Computed values

We ran HSE06 on SrCu [P63/mmc] and found that its K0 is 23 GPa.

When orthorhombic PbMgSeTe [Pmn21] is calculated with PBEsol, the K0 is 37 GPa.

When orthorhombic Ag7In [Fmmm] is calculated with r2SCAN, the K0 is 99 GPa.

When tetragonal RuPt4Ni3 [I4/mmm] is calculated with PBEsol, the K0 is 264 GPa.